Calculated properties

| Compound | System | Functional | Remark | Result |
|---|---|---|---|---|
| silicon (100)-(2×1) with a single chlorine on each dimer atom | etch step (*Si)2(*SiCl)SiCl + Br(g) → Si-Br-Si, with the radical bridging the two atoms whose bond has parted (Br• breaking the Si-Si dimer bond), 1.18 nm² cell | r2SCAN+rVV10 | its electronic state is in doubt; other bonds change too; without the halogen atom's spin-orbit coupling | zero-point contribution to the reaction energy, referenced to the separated reactants and taken to the product 0.03 eV |
| bare W(110) | reaction InMe3 → InMe2* + Me* (dissociative adsorption), 1.13 nm² cell | r2SCAN+rVV10 | other bonds change too | ΔE_ZPE of the product state, referenced to the separated reactants -0.02 eV |
| Si0.5Ge0.5(100)-(2×1), with one H on each dimer atom | etch step (*Si)Si(OH)3 + H2O(g) → *SiH + Si(OH)4(g) (H2O breaking the last Si-Si back bond; once the site has reacted with 2 H2O), at the Si that starts bonded to O at 1.63, O at 1.64, O at 1.64 and Si at 2.35 Å, whose 2.35 Å bond breaks, 1.22 nm² cell | r2SCAN+rVV10 | may include the relief of strain in an etched pit; one random arrangement of the alloy | ZPE(separated products) − ZPE(separated reactants) -0.01 eV |
| OH-terminated α-cristobalite SiO2(101), 4.9 single SiOH/nm² | reaction O-H* + Co(EtCp)2 → O-Co(EtCp)* + EtCpH (first ligand exchange), 1.63 nm² cell | r2SCAN+rVV10 | its electronic state is in doubt | change in zero-point energy from the separated reactants to the separated products -0.01 eV |
| adsorbate-free, SrO-terminated (001) slab of tetragonal SrTiO3 | etch step F2(g) → 2 F (each on 2 Sr) (F2 breaking its F-F bond), 1.21 nm² cell | r2SCAN+rVV10 | - | zero-point contribution to the reaction energy, referenced to the separated reactants and taken to the product 0.02 eV |
| a-La2Si2O7 | reaction La-O + CH3OH → La-OCH3 + H-O of one molecule with one La-O bond, at one 2.51 Å bond picked as typical, with the attacked La bonded to 7 O, and the leaving O to 1 Si and 2 La at angles of 97° and 136° to the bond | r2SCAN+rVV10 | a learned potential made the glass; other bonds change too; the molecule falls apart with no barrier | zero-point energy correction to the reaction energy (relative to the free gas and the empty glass) 0.09 eV |
| a-Nb2O5 | reaction Nb-O + HCl → Nb-Cl + H-O of one molecule with one Nb-O bond, at one 1.79 Å bond picked for a low transition state, with the attacked Nb bonded to 6 O, and the leaving O to 2 Nb at an angle of 144° to the bond | r2SCAN+rVV10 | a learned potential made the glass; other bonds change too; the molecule falls apart with no barrier; the attacked bond doesn't fully break | zero-point energy correction to the reaction energy (relative to the free gas and the empty glass) 0.15 eV |
| (110)-oriented GaSb with a clean surface | etch step (*Br)(*Sb)GaBr2 → the surface without it + GaBr3(g) (GaBr3 leaving; once the site has reacted with 3 Br2), 1.58 nm² cell | r2SCAN+rVV10 | other bonds change too | ZPE correction to the reaction energy toward the non-interacting products -0.02 eV |
| clean amorphous HfO2 surface | ligand transfer O* + SOCl2 → O-SOCl* + Cl*, which hands Cl to a top Hf atom (originally bonded to 5 O), 1.19 nm² cell | r2SCAN+rVV10 | one patch of a glass that a learned potential made; other bonds change too | zero-point contribution to the reaction energy, referenced to the separated reactants and taken to the product 0.04 eV |
| amorphous Ta2O5 with 4.7 OH per nm² | reaction O-H* + O-Ta(NtBu)(NEt2)2* → (O)2Ta(NtBu)(NEt2)* + HNEt2 (later ligand exchange; following O-H* + Ta(NtBu)(NEt2)3 → O-Ta(NtBu)(NEt2)2* + HNEt2; the grafted Ta is bonded to one O of the surface), 1.27 nm² cell | r2SCAN+rVV10 | may be largely strain; one patch of a glass that a learned potential made; other bonds change too; the starting surface has a lower form | difference in zero-point energy between the separated products and the reactant state (products minus reactant) 0.03 eV |
| a-HfSiO4 | reaction Si-O + HCl → Si-Cl + H-O of one molecule with one Si-O bond, at one 1.62 Å bond picked as typical, with the attacked Si bonded to 4 O, and the leaving O to 2 Si at an angle of 138° to the bond | r2SCAN+rVV10 | a learned potential made the glass; other bonds change too; the attacked bond doesn't fully break | zero-point energy correction to the reaction energy (relative to the free gas and the empty glass) 0.14 eV |
| CuCl(110) | ligand transfer Cl* + Hhfac → hfac* + HCl, which hands hfac to a top Cu atom (originally bonded to 3 Cl), 1.60 nm² cell | r2SCAN+rVV10 | the product has a lower form; the whole slab distorted, so it may not be the real surface | ΔE_ZPE for the reaction, from isolated reactants to isolated products -0.16 eV |
| germanium (100) surface in the 2×1 reconstruction with one hydrogen atom at each end of every dimer | etch step (*Ge)2GeBr2 + Br2(g) → (*Ge)GeBr3 + *GeBr (Br2 breaking the Ge-Ge back bond; once the site has reacted with 1 HBr), 1.28 nm² cell | r2SCAN+rVV10 | - | vibrational zero-point correction to the product energy with respect to the infinitely separated reactants 0.01 eV |